Computed values

When MgHfN2 (P3m1) is calculated with PET-OMAD-S+D3(BJ) (machine-learned potential), the compression modulus is 185 GPa.
We ran PBEsol on NbRu₄Al₃ (I4₁/amd, #141) and found that its compression modulus is 233 GPa.